First-principles data

Calculations on a Cd_Pd center in orthorhombic AuGa2PdSr (Cmme, orthorhombic) (1 in 6) with GGA-PBEsol yield a cell parameter a of 6.214 Å, a unit cell dimension b of 6.185 Å, a c of 10.64 Å, an avg. dopant–NN distance (4 neighbors) of 2.655 Å and a per-atom volume change ΔV/V0 of 1.221 %.
Calculations on Zr6Co4AgAu (I4/mmm) with DFT-LDA yield a formation energy per atom of -0.33 eV per atom.
With r²SCAN, we obtain for an Y_Hf center in monoclinic Al5Cr2Hf (C2/m, monoclinic) (1 in 4) a cell parameter a of 5.703 Å, a unit cell dimension b of 5.704 Å, a c of 8.444 Å, an avg. dopant–NN distance (12 neighbors) of 2.958 Å and a per-atom volume change ΔV/V0 of 7.216 %.
With RS-DDH, we obtain for a Hf_Ta center in monoclinic indium orthotantalate (InTaO4) (C2/m, monoclinic) (1 in 6) a calculated occupied-unoccupied gap of 3.036 eV, a total spin magnetic moment of the cell of 1 Bohr magnetons and a largest local spin magnetic moment μ_spin of 0.837 Bohr magnetons.
With r²SCAN, we obtain for a neutral V_S center (next to 3 Sn) in monoclinic HfS6Se2Sn3 (C2/m, monoclinic) (24-atom cell, from the pure elements) a formation energy E_f of 1.69 eV.
Calculations on W2O3IBr3 (Cm) with TM (remark: doubtful: it includes the strain energy of another functional's geometry) yield a mixing energy relative to W2O3I4 and W2O3Br4 in the C2/m structure of -12.26 meV per atom.
With PET-OMat-S (machine-learned potential), we obtain for the (010) surface of W2Mo2Co (Cm) (6.3 Å film) a surface energy of 2.92 J m⁻².
Calculations on HT-GePtTi with HSE (remark: doubtful: it includes the strain energy of another functional's geometry) yield a formation energy per atom of -0.93 eV per atom.